Computed values

wurtzite GaN alloyed with Mg and W at 12.5% and 4.17% of the cation sites, respectively (stress-free, one quasi-random Ga40Mg6W2N48 cell, single domain) was studied in HSE06 (remark: the same calculation in r2SCAN+rVV10 missed its lab check), where its piezoelectric charge constant d33 equals 3.7 pm/V, its piezoelectric charge constant d31 equals -1.7 pm/V, its piezoelectric charge constant d15 equals -2.7 pm/V and its film piezoelectric modulus d33,f under substrate clamping, along c equals 2.76 pm/V.
wurtzite ZnS with Cd on 33.3% of the cation sites (stress-free, one quasi-random Zn32Cd16S48 cell, single domain) was studied in r²SCAN (remark: not checked against measurements), where its piezoelectric charge constant d33 equals 3.8 pm/V, its piezoelectric charge constant d31 equals -2.2 pm/V, its piezoelectric charge constant d15 equals -6.3 pm/V and its film piezoelectric modulus d33,f under substrate clamping, along c equals 2.22 pm/V.
Hf₀.₂₅Zr₀.₇₅O₂ (polar orthorhombic Pca2₁) doped with Mg on 6.25% of the cation sublattice and charge-balanced by vacancies on 3.12% of O sites (stress-free, one quasi-random Zr23Hf7Mg2O62 cell, single domain, axis 1 the long one and 3 along the polarization as counted from fluorite) was studied in r²SCAN (remark: not checked against measurements), where its piezoelectric charge constant d33 equals -0.5 pm/V, its piezoelectric charge constant d31 equals -1.5 pm/V, its piezoelectric charge constant d32 equals -2.4 pm/V, its piezoelectric charge constant d15 equals -0.7 pm/V, its piezoelectric charge constant d24 equals 9.5 pm/V and its film piezoelectric modulus d33,f under substrate clamping, along c equals -1.74 pm/V.
polar orthorhombic (Pca21) HfO₂ with Se on 3.12% of the anion sites (stress-free, Hf32O62Se2 cell, single domain, axis 1 the long one and 3 along the polarization as counted from fluorite) was studied in LDA (remark: not checked against measurements), where its piezoelectric charge constant d33 equals -4.2 pm/V, its piezoelectric charge constant d31 equals 1.9 pm/V, its piezoelectric charge constant d32 equals -5.4 pm/V, its piezoelectric charge constant d15 equals -1.7 pm/V, its piezoelectric charge constant d24 equals 12.0 pm/V and its film piezoelectric modulus d33,f under substrate clamping, along c equals -5.47 pm/V.